Q: What does optB86b-vdW give for OsMn2Si (space group Pmmm, #47) (remark: doubtful)?
A: The net spin moment is 0.50 μB per atom.

Q: What does r2SCAN give for Au4Pb4BiSb3 (space group P-43m)?
A: The Γ-point frequency of the computational cell's topmost phonon branch is 108.5 cm^-1 and the energy of mixing ΔE_mix (reference states: AuPbSb and AuPbBi, both in space group F-43m) is 0.172 meV per atom.

Q: What does PET-OMAD-S (machine-learned potential) give for SnGe2STe2 (space group P3m1, #156) (4 GPa)?
A: The orientation-averaged phonon thermal conductivity at 300 K is 2.042 W m⁻¹ K⁻¹, the lattice thermal conductivity κ⊥ (normal to c) at 300 K is 1.927 W m⁻¹ K⁻¹, the lattice thermal conductivity in the c direction at 300 K is 2.271 W m⁻¹ K⁻¹ and the average lattice thermal conductivity of the isotopically pure crystal at 300 K is 2.054 W m⁻¹ K⁻¹.

Q: What does HSE06 give for ordered CrIn0.5Ga0.5O3 (space group Pm, #6)?
A: The formation energy from the elements is -1.94 eV per atom.